Simulation summary

[SevenNet-0 (machine-learned potential)] YGaF₆ [Fm3̄m]: volume per atom = 17.3 A^3/atom
[r2SCAN meta-GGA] BaSiN₂ [I4̄2d]: lowest zone-center optical phonon frequency (negative if imaginary) = 82.52 1/cm